DFT results

crystal & space group & functional & result \\
\hline
CuCr2WO8 & Cmmm, orthorhombic & r2SCAN+U & imaginary part of the dielectric constant due to interband transitions at 0.5 eV 18; imaginary part of the dielectric constant due to interband transitions at 0.75 eV 9.2; imaginary part of the dielectric constant due to interband transitions at 1 eV 5.5; imaginary part of the dielectric constant due to interband transitions at 1.25 eV 4.6; imaginary part of the dielectric constant due to interband transitions at 1.5 eV 3.8; imaginary part of the dielectric constant due to interband transitions at 2 eV 4.0 \\
YV2Co2 & I4/mmm & DFT-r2SCAN & imaginary part of the dielectric constant due to interband transitions at 0.5 eV 24; imaginary part of the dielectric constant due to interband transitions at 0.75 eV 33; imaginary part of the dielectric constant due to interband transitions at 1 eV 28; imaginary part of the dielectric constant due to interband transitions at 1.25 eV 22; imaginary part of the dielectric constant due to interband transitions at 1.5 eV 25; imaginary part of the dielectric constant due to interband transitions at 2 eV 22 \\
PtZnAl2 & Cmcm, orthorhombic & DFT-r2SCAN & imaginary part of the dielectric constant due to interband transitions at 3 eV 18; imaginary part of the dielectric constant due to interband transitions at 5 eV 7.8 \\
MgZrCu & P-62m & DFT-r2SCAN & imaginary part of the dielectric constant due to interband transitions at 0.5 eV 63; imaginary part of the dielectric constant due to interband transitions at 0.75 eV 55; imaginary part of the dielectric constant due to interband transitions at 1 eV 54; imaginary part of the dielectric constant due to interband transitions at 1.25 eV 37; imaginary part of the dielectric constant due to interband transitions at 1.5 eV 35; imaginary part of the dielectric constant due to interband transitions at 2 eV 16 \\
Pd2Al5 & C2/c & DFT-r2SCAN & imaginary part of the dielectric constant due to interband transitions at 3 eV 20; imaginary part of the dielectric constant due to interband transitions at 5 eV 6.1 \\
Ca4PdPt2Ag & R-3m, rhombohedral & DFT-r2SCAN & imaginary part of the dielectric constant due to interband transitions at 0.5 eV 31; imaginary part of the dielectric constant due to interband transitions at 0.75 eV 22; imaginary part of the dielectric constant due to interband transitions at 1 eV 28; imaginary part of the dielectric constant due to interband transitions at 1.25 eV 48; imaginary part of the dielectric constant due to interband transitions at 1.5 eV 31; imaginary part of the dielectric constant due to interband transitions at 2 eV 10 \\
BaLa3Se4 & P63/mmc & r2SCAN+rVV10 & imaginary part of the dielectric constant due to interband transitions at 3 eV 1.2; imaginary part of the dielectric constant due to interband transitions at 5 eV 7.4 \\
Ti2Cu2Zn & Cmmm, orthorhombic & DFT-r2SCAN & imaginary part of the dielectric constant due to interband transitions at 0.5 eV 47; imaginary part of the dielectric constant due to interband transitions at 0.75 eV 44; imaginary part of the dielectric constant due to interband transitions at 1 eV 41; imaginary part of the dielectric constant due to interband transitions at 1.25 eV 32; imaginary part of the dielectric constant due to interband transitions at 1.5 eV 29; imaginary part of the dielectric constant due to interband transitions at 2 eV 19 \\
Ta2NbIr3 & Imma, orthorhombic & DFT-r2SCAN & imaginary part of the dielectric constant due to interband transitions at 0.5 eV 81; imaginary part of the dielectric constant due to interband transitions at 0.75 eV 56; imaginary part of the dielectric constant due to interband transitions at 1 eV 39; imaginary part of the dielectric constant due to interband transitions at 1.25 eV 33; imaginary part of the dielectric constant due to interband transitions at 1.5 eV 30; imaginary part of the dielectric constant due to interband transitions at 2 eV 22 \\
RhAu2Zn5 & I4/mmm, tetragonal & DFT-r2SCAN & imaginary part of the dielectric constant due to interband transitions at 0.5 eV 36; imaginary part of the dielectric constant due to interband transitions at 0.75 eV 33; imaginary part of the dielectric constant due to interband transitions at 1 eV 23; imaginary part of the dielectric constant due to interband transitions at 1.25 eV 22; imaginary part of the dielectric constant due to interband transitions at 1.5 eV 21; imaginary part of the dielectric constant due to interband transitions at 2 eV 14 \\
BaLa2Ga6 & P6/mmm & DFT-r2SCAN & imaginary part of the dielectric constant due to interband transitions at 0.5 eV 24; imaginary part of the dielectric constant due to interband transitions at 0.75 eV 21; imaginary part of the dielectric constant due to interband transitions at 1 eV 17; imaginary part of the dielectric constant due to interband transitions at 1.25 eV 24; imaginary part of the dielectric constant due to interband transitions at 1.5 eV 24; imaginary part of the dielectric constant due to interband transitions at 2 eV 11 \\
Au5CdAl2 & Immm, orthorhombic & DFT-r2SCAN & imaginary part of the dielectric constant due to interband transitions at 3 eV 9.1; imaginary part of the dielectric constant due to interband transitions at 5 eV 3.9 \\